DFT results

[DFT-PBEsol] Ag₃Sn in P6̄m2, No. 187 (remark: doubtful): D(E) averaged from about 0.2 eV below to about 0.2 eV above EF = 0.300 states/eV per atom, mean carrier speed at the Fermi energy = 10.97 10⁵ m/s